First-principles data

gaseous GaH2(hmds) (name: (bis(trimethylsilyl)amido)dihydridogallium) was studied in r2SCAN-D4//ωB97X-D3(BJ) (remark: not checked against measurements), where its adiabatic ionisation potential (AIP) equals 7.66 eV, its adiabatic electron affinity equals 0.57 eV and its anion VDE equals 1.59 eV.

gaseous Co(CO)2(NMe3) (name: dicarbonyl(trimethylamine)cobalt) was studied in ωB97M-V//ωB97X-D3(BJ) (remark: not checked against measurements), where its adiabatic ionisation potential (AIP) equals 5.47 eV.